| Compound | Symmetry | System | Method | Remark | Result |
|---|---|---|---|---|---|
| rhombohedral indium copper oxide InCuO₂ | R-3m | at the lattice parameters of LaCuO₂ | PBE | - | average nearest-neighbor distance ⟨d_NN⟩ 2.007 Å; average nearest-neighbor distance at the 6-coordinate In site 2.436 Å |
| hexagonal Ta₂CrCN₂ | P-6m2 | at the lattice parameters of Ta₂WCN₂ | PBEsol | doubtful | average nearest-neighbor distance ⟨d_NN⟩ 2.185 Å; average nearest-neighbor distance at the 6-coordinate Cr site 2.122 Å |